Computed values

Sc2BiTe (R-3m), neutral Bi vacancy, 28-atom cell, from the pure elements | SCAN (remark: doubtful: it includes the strain energy of another functional's geometry) | defect formation energy: 3.11 eV
CdSnWO6(100) surface (P42nm), 9.7 Å thick film | DFT (LDA) | E_vac − E_VBM: 7.84 eV